DFT results

Within r2SCAN-D4//ωB97X-D3(BJ), the gas-phase dissociative ionization e⁻ + MgCpBr → MgBr⁺ + Cp + 2 e⁻ (remark: not checked against measurements) is found to have a thermochemical threshold energy at 0 K of 11.12 eV.
Within harmonic transition-state theory on rev-vdW-DF2, the cyclo[CH(SiI2)CHCHCHCH](a) → Cp(a) + SiI2(a) step on a TaSi2(10-12) slab with Si termination (remark: this method missed its lab check on barriers) is found to have a log10 of the forward rate constant in s⁻¹ (200 °C) of 2.2, a log10 of the forward rate constant in s⁻¹ (300 °C) of 4.2, a log10 of the forward rate constant in s⁻¹ (400 °C) of 5.7 and a log10 of the backward rate constant in s⁻¹ (300 °C, per site at unit coverages) of 6.7.
The reaction O-H* + APTES → O-Si(OEt)2(C3H8N)* + EtOH (APTES = (3-aminopropyl)triethoxysilane) on amorphous SiO2 surface with an OH density of 4.1 nm⁻² (supercell area of 1.45 nm²) was studied in rev-vdW-DF2//r2SCAN+rVV10 (remark: r2SCAN+rVV10 missed its lab check on barriers; a lower path may exist; one patch of a glass that a learned potential made; the slab has a lower form), where its activation barrier (from the adsorbed state) equals 1.09 eV and its transition-state energy (relative to the separated reactants) equals -0.58 eV.
Ethanol adsorbed on non-crystalline Si3N4 with 4.3 surface NH2 and 4.3 surface NH per square nanometer (supercell area of 1.16 nm²) was studied in HSE06-D3(BJ)//r2SCAN+rVV10 (remark: not checked against measurements; one patch of a glass that a learned potential made; the slab has a lower form), where its molecular adsorption energy (negative if bound) equals -0.88 eV.
Ca-Ta co-doped wurtzite AlN with 16.7% Ca and 8.33% Ta on the cation sites (cell relaxed to zero stress, single Al36Ca8Ta4N48 SQS, lowest-energy polarization inversion path found with no imposed uniformity, 48 f.u.) was studied in HSE06 on r2SCAN+rVV10 geometries, where its theoretical band gap (at the transition state) equals 3.11 eV.
Within ωB97M-V//ωB97X-D3(BJ), the gas-phase dissociative ionization e⁻ + Mo(NtBu)(OH) → Mo(OH) + NtBu⁺ (rearranged) + 2 e⁻ (remark: not checked against measurements) is found to have a thermochemical threshold energy at 0 K of 10.74 eV.
Within LAK, shandite-type Pb2Rh3S2 (crystal structure from r2SCAN) is found to have a ballistic conductance per area (across the (0001) plane) of 0.281 ×10¹⁵ S/m², a ballistic conductance per area (across the (10-10) plane) of 0.330 ×10¹⁵ S/m², a ballistic conductance per area (across the (11-20) plane) of 0.329 ×10¹⁵ S/m² and a ballistic conductance per area (across the (10-11) plane) of 0.332 ×10¹⁵ S/m².
Within r2SCAN-D4//ωB97X-D3(BJ), the gas-phase dissociation Al(iPr)2 → Al(iPr) + iPr (remark: not checked against measurements) is found to have a bond dissociation energy at 0 K of 1.53 eV.
the gas-phase ion-pair formation e⁻ + MoOCl(NMe2) → MoCl(NMe2)⁺ + O⁻ + e⁻ was studied in r2SCAN-D4//ωB97X-D3(BJ) (remark: not checked against measurements; a ground state's spin is unsure), where its thermochemical threshold energy at 0 K equals 11.94 eV.
Al(CH2CHCH2)(CH3) on the mixed aluminum/nickel-terminated NiAl (110) surface was studied in rev-vdW-DF2 (remark: this method missed its lab check), where its formation energy (against Al(s), CH4(g) and H2(g)) equals 2.59 eV.
Within PBEsol ΔSCF on r2SCAN+rVV10 geometries, a surface Cu atom (bonded to 9 Cu, and to Si and I of the adsorbate; 0.1 Å above the adsorbate-free surface's top heavy atom; one of 2 alike) beside intact adsorbed SiH2I2 on adsorbate-free Cu(111) (θ = 1.14 nm⁻²) (remark: its lab check passed, but had no case like this; partly dissociated, with a bond stretched by over 18%; at best metastable, as a reacted form is lower) is found to have a core-level Cu 2p3/2 binding energy (from the Fermi level, calibrated to one measured line) of 933.10 eV and a core-level Cu 2p3/2 binding-energy shift (relative to the substrate's own line) of 0.29 eV.
The complex formed by a substitutional oxygen impurity at the nitrogen site and a missing aluminum atom in wurtzite AlN (charge 0, spin 1, about Cs symmetry, nucleus: O with 3 Al at 1.82 Å, part of the defect, 3.55 Å from the atom with the most spin) was studied in PBEsol on HSE06 geometries, where its isotropic ¹⁷O hyperfine coupling a equals 0.88 MHz, its axial ¹⁷O hyperfine coupling b (A∥ = a + 2b) equals 0.06 MHz, its quadrupole coupling eQVzz/h of ¹⁷O equals 3.23 MHz and its net spin on the atom (in its Voronoi cell) equals 0.001 electrons.
Within r2SCAN+rVV10, a substrate-free HfO2 film 6 cation layers thick, cut parallel to the (001) plane of the monoclinic P21/c crystal (2×1 cell, bare, doped with 2 N for O and 1 O vacancy per 53 Å² cell, dopants in the second cation layer) (remark: not checked against measurements; the k-mesh can miss a band edge) is found to have an ionisation energy (face near the dopants) of 6.99 eV, an ionisation energy (far face) of 7.18 eV, an electron affinity (face near the dopants) of 3.58 eV, an electron affinity (far face) of 3.77 eV and a theoretical band gap (counting any surface states) of 3.41 eV.
The reaction SiH4(g) + H* → SiH3* + H2(g) (exchange with a surface group; the molecule's Si atom gives one of its own H atoms to the leaving group, and takes the surface's) at a surface Si atom on H-passivated 4H-SiC(0001) (surface supercell of 0.98 nm²) was studied in r2SCAN+rVV10 (remark: not checked against measurements; the saddle covers only part of the step), where its activation barrier (from the adsorbed state) equals 2.37 eV, its transition-state energy (relative to the separated reactants) equals 2.24 eV, its reverse barrier (from the adsorbed products) equals 0.44 eV and its overall barrier (largest rise from any state to a later one, desorption included) equals 2.37 eV.
Within HSE06 on r2SCAN+rVV10 geometries, a T-phase (P42/nmc) Hf0.5Zr0.5O2 (110) film with 2 layers of metal ions and vacuum on both sides (indexed on a 3.6 × 3.6 × 5.2 Å cell, Hf and Zr in alternate planes, in-plane lattice relaxed, with areas as cut, bare, held to its symmetry) (remark: not checked against measurements; the film left that phase as it relaxed, and what it became depends on the search) is found to have an excess energy per surface area (mean of both faces, relative to the crystal) of 2.672 J/m², an energy relative to the bulk monoclinic (P21/c) phase of 2311.7 meV per cation and a magnitude of the difference between its faces' vacuum levels of 0.00 eV.
Within r2SCAN+rVV10, HfCl4 adsorbed on zinc-blende ZnS(110), with one H2S for each top Zn, a third of them split into SH and H (coverage 0.82 per nm², reacted: HfSH2Cl4 (with H2S from the surface, on S and Zn)) (remark: not checked against measurements; other products may be lower) is found to have a reactive adsorption energy from the gas (negative if exothermic) of -1.22 eV.